DFT results

crystal  space group  method  result
orthorhombic ScB3N4  Pmm2, orthorhombic  PBE+D3(BJ)  mass density 2.768 g cm⁻³; mean nearest-neighbor separation 1.498 angstrom; length of lattice vector a 2.634 angstrom; unit-cell parameter b 5.453 angstrom; length of lattice vector c 5.572 angstrom; mean distance d_avg of the 3 nearest atoms from the Sc site 1.961 angstrom
cubic RuCu2Al  F-43m, cubic  PBE  mass density 8.135 g cm⁻³; mean nearest-neighbor separation 2.567 angstrom; length of lattice vector a 5.928 angstrom; mean distance d_avg of the 8 nearest atoms from the Ru site 2.567 angstrom
orthorhombic Hf2VTaSi4  Pmmm, orthorhombic  PBE  mass density 9.096 g cm⁻³; mean nearest-neighbor separation 2.602 angstrom; length of lattice vector a 3.678 angstrom; unit-cell parameter b 4.602 angstrom; length of lattice vector c 7.563 angstrom; mean distance d_avg of the 12 nearest atoms from the Ta site 2.809 angstrom
monoclinic In2AlGaN3As  Cm, monoclinic  r2SCAN  mass density 5.955 g cm⁻³; mean nearest-neighbor separation 2.064 angstrom; length of lattice vector a 11.61 angstrom; unit-cell parameter b 3.432 angstrom; length of lattice vector c 6.326 angstrom; β (conventional cell) 101.2 °